{"compound": "ScNi4As2", "space_group": "P42/mnm, #136", "system": "(001) facet, thickness t = 5.6 Å", "method": "HSE06", "computed band gap [eV]": 0.00}
{"compound": "Ru6CoCuAl8", "space_group": "P4/mmm, #123", "system": "Fe dopant on a Co site (Fe_Co), 1/4 substitution", "method": "PBEsol", "remark": "doubtful", "net spin moment of the cell [μB]": 3.571}
{"compound": "GaB2P3", "space_group": "Cm, #8", "system": "neutral O interstitial (O_i), relative to the pure elements, supercell of 24 atoms", "method": "r²SCAN", "formation energy [eV]": -1.66}
{"compound": "Mg2Cd3STe4", "space_group": "Cm, #8", "method": "r²SCAN", "volume [Å³ per atom]": 32.2}